We ran DFT (r2SCAN) on a Zn atom (bonded to 3 O; to 4 O without the defect; 2.49 Å from the defect) at interstitial H (charge -1; as a hydroxyl; nearest metals Zn at 2.5 Å, Ga at 2.5 Å, Ga at 2.6 Å, Zn at 2.9 Å and Ga at 3.1 Å) in non-crystalline In–Ga–Zn oxide with [In]:[Ga]:[Zn] = 1:2:1 (remark: such values missed their lab check; a learned potential made the glass; it may ionize in a larger cell; metals trap two of the electrons, and in HSE06 such forms are almost never as stable as charge +1; includes a lasting rearrangement of the glass) and found that its ⁶⁷Zn quadrupole coupling constant (C_Q) is 23.9 MHz and its quadrupolar asymmetry parameter η<sub>Q</sub> is 0.68.

We ran hybrid DFT (HSE06) on Pt<sub>i</sub> in ferroelectric LiNbO<sub>3</sub> (space group #161) (with the pure elements as reservoirs) (remark: a lower state may be missing; a hybrid suits this metal reservoir poorly; not checked against measurements) and found that its defect formation energy at the valence band maximum (q = -2) is 13.54 eV.

We ran HSE06 at r²SCAN's lattice on S on C's site next to interstitial H in C (space group Fd-3m) (charge -1, Cs symmetry, local vibrational mode: the 3rd highest of 3, a bend or wag of H across its bond to S) and found that its harmonic frequency ω is 1740 1/cm.

When an extra Mo atom in amorphous W2C (relaxed from the largest voids, mean over sites) is calculated with RPBE on r²SCAN geometries (remark: not checked against measurements; a learned potential made the glass; an estimate, as the glass settled further at some sites), the solution energy referenced to bulk Mo is 0.96 eV.

We ran RPBE//r²SCAN+rVV10 on the reaction Y* + 3 F* + 3 Sn(acac)2(g) → Y(acac)3(g) + 3 SnF(acac)(g) at the added Y atom (originally bonded to 6 F) on YF<sub>3</sub>(010) with a single YF<sub>3</sub> unit added (1.66 nm² cell) (remark: r2SCAN+rVV10 missed its lab check on which materials etch) and found that its total reaction energy per atom removed is -0.41 eV.

When the band of the Hf-Cl stretch of Cl bonded to Ge and Hf (one mode per cell) at the reacting site after the step HfCl4 → HfCl3* + Cl* on adsorbate-free Ge(100) with tilted dimers in a p(2×2) arrangement (1.3 nm² cell) is calculated with rev-vdW-DF2 (remark: not checked against measurements; the product may have lower forms), the IR intensity per cell from the dynamic dipole normal to the surface is 0.5 km/mol.

When MgZnO2 (Pmc21) with Sn on 12.5% of the Zn sites (2.6×10²¹ cm⁻³) (ordered alloy, periodic array of neutral dopants, at the undoped r2SCAN lattice, no spin-orbit coupling) is calculated with TASK on r²SCAN geometries (remark: not checked against measurements; the host is distorted throughout the cell), the calculated band centre of the second-lowest impurity band in the band gap above the VBM is 1.59 eV, the calculated lower edge of the second-lowest in-gap impurity band relative to the valence band maximum is 1.27 eV, the calculated second-lowest in-gap impurity-band top, E − E<sub>VBM</sub> is 1.73 eV, the filled fraction of the second-lowest in-gap dopant band is 100 %, the fraction on the tin atom of the second-lowest impurity band in the gap is 26 % and the share of the second-lowest impurity band in the gap residing on Sn's neighboring atoms is 52 %.

We ran PBEsol on HSE06 geometries on Ta on Si's site in 4H-SiC (space group P63mc) (4H polytype, charge -1, spin 1, on the quasi-cubic site of Si, about C3v symmetry, nucleus: Si with 4 C at 1.86 to 1.91 Å, 3.31 Å from the atom with the most spin, mean of 3 alike) and found that its Voronoi atomic spin population ρ is 0.019 electrons.